Calculated properties

Calculations on a vanadium atom occupying a Ga lattice site in IGZO (P2/m, #10) (no cation disorder, lowest-energy defect geometry at each charge) with r2SCAN (remark: the supercell may bias an open shell's anisotropy; not checked against measurements) yield a slope of the formation energy with tensile biaxial strain in the (001) plane (charge +1, Fermi level at the valence band top) of 75 meV/% and a slope of the formation energy with tensile strain under uniaxial stress along [100] (charge +1, Fermi level at the valence band top) of 13 meV/%.
Calculations on the gas-phase reaction AlH(CH3)Cl → AlCl + CH4 with ωB97M-V//PBE0-D3(BJ) (remark: this method missed its lab check on main-group barriers; the program warned about an electronic state) yield an activation enthalpy at 298 K (one step) of 339.1 kJ/mol.
Calculations on a vacancy of Ge next to a vacancy of O in rutile GeO2 (P42/mnm) (charge -1, spin 1/2, about Cs symmetry) with r2SCAN on HSE06 geometries yield a net spin on all the Ge atoms of -0.03 electrons and a net spin on all the O atoms of 1.02 electrons.
With ωB97M-V//ωB97X-D3(BJ), we obtain for gaseous BClBr2 (name: dibromochloroborane) a vertical ionization energy of 10.76 eV and an adiabatic ionization energy of 10.43 eV.
With B2GP-PLYP-D3(BJ)//ωB97X-D3(BJ), we obtain for the gas-phase dissociative electron attachment e⁻ + MePO3H2 → CH3P(O)OH⁻ + OH (parent molecule: methylphosphonic acid) (remark: not checked against measurements) a thermochemical threshold energy at 0 K of 3.29 eV.
With HSE06, we obtain for N occupying the oxygen site in amorphous 1:3:2 In-Ga-Zn oxide (O site, original bond lengths Ga–O 1.85 Å, In–O 2.06 and 2.12 Å, Zn–O 2.47 Å) (remark: a learned potential made the glass; not checked against measurements, and a related check on crystals missed; a single hole may be bound too weakly; one site in one model) a transition level below conduction band (+1/0) of 1.72 eV, a transition level below conduction band (0/-1) of 1.02 eV, a transition level above valence band (+1/0) of 1.21 eV and a transition level above valence band (0/-1) of 1.92 eV.
Calculations on Cu(cyclo[CCH2CH2CHCHCH2CH2CH]) adsorbed on Al-terminated θ-CuAl2(001) with rev-vdW-DF2 (remark: the surface itself rearranges) yield a shortest bond from adsorbate Cu to surface Cu of 2.35 Å, a shortest bond from adsorbate Cu to surface Al of 2.53 Å, a shortest bond from adsorbate C to surface Al of 2.02 Å, a longest C-C bond length within the adsorbate of 1.57 Å and a longest Cu-C bond length within the adsorbate of 2.13 Å.
Calculations on an O vacancy in amorphous In-Ga-Zn oxide (In:Ga:Zn = 2:1:1) (171-atom sample no. 1) with HSE06 (remark: a learned potential made the glass; not checked against measurements; the RPA puts such levels lower in energy; corrected for the glass's own relaxation) yield a transition level below conduction band (+2/0, between each charge's most stable site) of -0.20 eV.
With r2SCAN+rVV10, we obtain for HfO2:Al,Sc (antipolar Pbca, Al = 3.12% of cations, Sc = 3.12% of cations, compensating V_O = 1.56% of O sites) (unstressed, disorder represented by a single Hf30AlScO63 quasirandom cell) an effective coordination number of O of 3.4 and a mean bond length of O of 2.119 Å.
Calculations on the intermediate in the aqueous oxidation of the Si-Si bond of Si(SiH3)(PH2)(OH)-SiH3 (a cluster model of silicon with phosphorus) by HO2⁻ (3 further explicit waters, etchant at 1 mol/L, multistep oxidation; at this point: adduct) with B3LYP-D4/C-PCM yield a Si-Si distance (bond to the leaving group) of 2.357 Å.
With transition-state theory on optB88-vdW//r2SCAN+rVV10, we obtain for Mo(CO)6 adsorbed on a full inhibitor layer of ethanol (bound by EtOH → C2H5O* + ½ H2; 5.9 per nm²) on bare Mo(110) (1.54 nm² cell, gas at 10 Pa) (remark: not checked against measurements; with estimated vibrations) a log10 of the equilibrium fractional coverage by the intact molecule, ignoring reactions (250 °C) of -7.8.
Calculations on an isolated neutral Pd–Lu atom pair (energetically most favorable electronic state identified) with scalar-relativistic r2SCAN yield an energy of the next electron configuration found above the lowest (0.4 Å apart) of 0.57 eV, an energy of the next electron configuration found above the lowest (0.45 Å apart) of 0.29 eV, an energy of the next electron configuration found above the lowest (0.5 Å apart) of 0.21 eV, an energy of the next electron configuration found above the lowest (0.6 Å apart) of 0.57 eV, an energy of the next electron configuration found above the lowest (0.7 Å apart) of 0.70 eV and an energy of the next electron configuration found above the lowest (0.8 Å apart) of 0.45 eV.
With RPBE, we obtain for the (111) fcc Cu / (010) C2/m Al8Mo3 heterojunction (listed bottom to top, common cell with 16:1 surface unit cells, peak strain 2.9%, successive crystals' close-packed directions rotated 1°) (remark: the same calculation in r2SCAN missed its lab check; an idealized interface) a work of adhesion (between the lower Cu and the upper Al8Mo3) of 2.39 J/m².
Calculations on the oxidative attack of Cl2 on the Si–Ge bond of the Si(GeH3)(OH)2–GeH3 cluster model of SiGe in water (one-step oxidation pathway at c_etchant = 1 M, model with 3 additional explicit H₂O) with B3LYP-D4/C-PCM (remark: this method missed its lab check; ωB97M-V's barriers for Ge and SiGe are far above those from measured etch rates) yield a Gibbs energy rise at 25 °C (between the two points that set ωB97M-V's barrier) of 55.9 kJ/mol.
Calculations on Si on Zr's site in ZrO2 (P42/nmc) with DD-RSH-CAM (remark: this charge state isn't settled) yield a distance from the Si atom to its nearest neighbour, O (charge +4) of 1.65 Å, a displacement of the Si atom from the lattice site (charge +4) of 0.87 Å, a distance from the Si atom to its nearest neighbour, O (charge +3) of 1.65 Å, a displacement of the Si atom from the lattice site (charge +3) of 0.81 Å, a distance from the Si atom to its nearest neighbour, O (charge 0) of 1.67 Å and a displacement of the Si atom from the lattice site (charge 0) of 0.00 Å.
With r2SCAN on r2SCAN+rVV10 geometries, we obtain for the reaction Si-F + HCl → Si-Cl + HF of one molecule with one Si-F bond in F-doped silicon oxide (SiOF) with 7 at.% F (amorphous Si36F8O68 model) (single representative bond, r = 1.58 Å, attacked Si: r(Si-F) = 1.58 Å, r(Si-O) = 1.60/1.60/1.62 Å, leaving F: bound to 1 Si) (remark: barely checked against measurements; the glass is a bond-switching model; probably about 0.2 eV too low, to judge by coupled cluster on molecules) a transition-state energy (relative to the free gas and the empty glass) of 1.85 eV and an activation barrier (from the molecule's lowest state beside the bond) of 2.07 eV.